According to GGA-PBEsol, Sn_As in a sheet of AsCo2Te2 (1 of 7 replaced) has an energy of substitution of 0.48 eV.
According to HSE, Mo substituting for Ga in Ga2Te5 (space group I4/m) (1 in 8) (remark: doubtful: it includes the strain energy of another functional's geometry) has an energy of substitution of 2.68 eV.
At the PBEsol+D3(BJ) level, Ge substituting for Sb in Al3PAsSb (space group P3m1) (under +2.4% of biaxial strain in the (0001) plane (on the ordered crystal's own axes), 1 in 4) (remark: doubtful: it includes the strain energy of another functional's geometry) shows an energy of substitution of 0.81 eV.
According to DFT-LDA, Al substituting for As in CeNiAs (space group P-6m2) (1 in 8) (remark: doubtful) has an energy of substitution of 2.20 eV.
At the GGA-PBEsol level, As substituting for Ge in Ni5Al2Ge (space group C2/m) (1 in 4) shows an energy of substitution of 0.45 eV.
According to PET-OMat-S (machine-learned potential), Fe_Sn (site 2 of 2) in ordered Hg0.5Zn0.5SnSb2 (space group I-4, tetragonal) (1 of 8 replaced) has an energy of substitution of 1.59 eV.
At the SevenNet-l3i5 (machine-learned potential) level, Nb substituting for Ti (site 2 of 2) in HfZrTi2N4 (space group P4mm) (1 in 8) shows an energy of substitution of 1.38 eV.
According to r²SCAN, Pb_Mo (next to 4 Nb and 4 Ta) in ordered Ta0.25Nb0.75Mo (space group Pmmm, orthorhombic) (1 of 16 replaced) has an energy of substitution of 1.61 eV.
According to HSE, Cd substituting for Ag (site 7 of 8) in AuAg8In3 (space group P3m1) (1 in 32) (remark: doubtful) has an energy of substitution of -0.13 eV.
At the GGA-PBEsol level, C_N in Li3N (space group P6/mmm, hexagonal) (1 of 8 replaced) shows an energy of substitution of 3.98 eV.
At the r2SCAN+SOC level, Sr_Ba (site 2 of 2) in Ba3O9ScZr2 (space group P-3m1, trigonal) (1 of 6 replaced) shows an energy of substitution of 0.25 eV.
At the GGA-PBEsol level, Cl_N (site 2 of 3) in N4OTi8 (space group P-4m2, tetragonal) (1 of 8 replaced) shows an energy of substitution of 3.98 eV.
At the r2SCAN+rVV10 level, Zn_Cu (4-fold site) in Al2Cu9Sr3 (space group C2/m, monoclinic) (1 of 18 replaced) shows an energy of substitution of -0.29 eV.
According to PET-OMat-S (machine-learned potential), Nb substituting for Si in SiO2 (space group P6322) (1 in 12) (remark: doubtful: the cell's symmetry or starting geometry may have kept it from a lower structure) has an energy of substitution of 2.05 eV.
At the HSE level, Pt_Pd (site 2 of 2) in D022 Pd3Ta (1 of 27 replaced) shows an energy of substitution of -0.51 eV.
At the r2SCAN+rVV10 level, Ta_Zr in Te8TiWZr2 (space group P-1, triclinic) (1 of 6 replaced) shows an energy of substitution of 1.70 eV.
At the PET-MAD-S 1.6 (machine-learned potential) level, Se substituting for P (site 2 of 2) in Hg2Ge2P3As (space group C2) (1 in 12) shows an energy of substitution of -0.11 eV.
At the r2SCAN+SOC level, Hf substituting for La (site 4 of 4) in La4Au3Ag (space group Pm) (1 in 16) (remark: doubtful: it includes the strain energy of another functional's geometry) shows an energy of substitution of 1.38 eV.
At the optB88-vdW level, As substituting for Hg in montroydite (HgO) (space group Pnma) (1 in 16) (remark: doubtful: it includes the strain energy of another functional's geometry) shows an energy of substitution of -0.99 eV.
At the optB88-vdW level, Nb_Hf in ordered Hf0.5Zr1.5N (space group Cmmm, orthorhombic) (1 of 4 replaced) (remark: doubtful: it includes the strain energy of another functional's geometry) shows an energy of substitution of 0.64 eV.
At the SevenNet-0 (machine-learned potential) level, S substituting for O (site 2 of 4) in Cd2SnSi2O8 (space group C2/m) (1 in 16) shows an energy of substitution of 4.06 eV.
According to PET-OMat-S (machine-learned potential), Zr_Ta (next to 2 Ir and 6 W) in IrTa4W3 (space group Pmmm, orthorhombic) (1 of 16 replaced) has an energy of substitution of 0.33 eV.
According to GGA-PBEsol, Ge_In (site 1 of 2) in cubic In2O3 (1 of 16 replaced) (remark: doubtful) has an energy of substitution of 0.29 eV.
At the BLYP level, Zn_Mg in Cu5Mg (space group F-43m, cubic) (1 of 4 replaced) (remark: doubtful: it includes the strain energy of another functional's geometry) shows an energy of substitution of 0.77 eV.